DFT results

chalcopyrite AgGaSe2 was studied in WC (remark: doubtful: it includes the strain energy of another functional's geometry), where its formation energy equals -0.40 eV/atom. Experimentally, AgGaSe2 (I-42d) has a formation enthalpy of -239.4 kJ/mol (298 K, EMF).

Within r²SCAN, SrCuInS3 (space group Cmcm) is found to have a formation energy of -1.18 eV/atom.

Within PET-OMAD-S (machine-learned potential), AsMgSbSi (space group I212121) is found to have a formation energy of -0.13 eV/atom.

Within PBEsol, CoCu2Ru (space group P4/mmm) is found to have a formation energy of 0.30 eV/atom.

GePt4Se4Sn3 (space group P1) was studied in HSE06, where its formation energy equals -0.69 eV/atom.

MoNbP3Ta (space group Cm) was studied in AM05 (remark: doubtful: it includes the strain energy of another functional's geometry), where its formation energy equals -0.94 eV/atom.

Within OFR2, Al3As2Sb (space group Cmcm) is found to have a formation energy of -0.18 eV/atom.

Within r²SCAN, Pb2Se3Tl2 (space group C2/m) is found to have a formation energy of -0.56 eV/atom.

Within HSE06+D3(BJ), a 2D form of Hf2Se3TaTe3 (space group Cm) (1-layer) (remark: doubtful: it includes the strain energy of another functional's geometry) is found to have a formation energy of -0.82 eV/atom.

Ba2AgCuO4 (space group P4/mmm) was studied in LDA, where its formation energy equals -1.98 eV/atom.

Bi3La (space group I4/mmm) was studied in PBEsol, where its formation energy equals -0.57 eV/atom.

Within HSE06, As5Ga4In (space group Cm) is found to have a formation energy of -0.43 eV/atom.

Within PBEsol, Ga2In2PdSr (space group Cmc21) is found to have a formation energy of -0.47 eV/atom.

Within r²SCAN, AlBiTe3 (space group P21/m) (remark: doubtful: it includes the strain energy of another functional's geometry) is found to have a formation energy of -0.32 eV/atom.

Within PBEsol, Ta2Fe3Co (space group P63/mmc) is found to have a formation energy of -0.27 eV/atom.

Nb2Sn3S7Se3 (space group Cm) was studied in r²SCAN+D3(BJ), where its formation energy equals -0.74 eV/atom.

Hf3Pd4Si4 (space group Immm) was studied in rSCAN (remark: doubtful: it includes the strain energy of another functional's geometry), where its formation energy equals -0.86 eV/atom.

Within SevenNet-l3i5 (machine-learned potential), Al2Cu2SeTe3 (space group C2) is found to have a formation energy of -0.41 eV/atom.

Within LDA, CaZrAs2O8 (space group C2/m) (remark: doubtful: it includes the strain energy of another functional's geometry) is found to have a formation energy of -2.34 eV/atom.

Within HSE06, Br2Cl4Rb2Zr (space group I4/m) is found to have a formation energy of -2.03 eV/atom.

Ga3Mg4Pt2 (space group C2/m) was studied in r²SCAN+D3(BJ)-ATM, where its formation energy equals -0.57 eV/atom.

Within PBEsol, TaTi4Tl3 (space group Cmmm) is found to have a formation energy of 0.01 eV/atom.

Within r²SCAN, BiSb3Sc5Te (space group Cmcm) is found to have a formation energy of -1.12 eV/atom.

Within r²SCAN, Au3Sn3Sr (space group Pmmn) is found to have a formation energy of -0.43 eV/atom.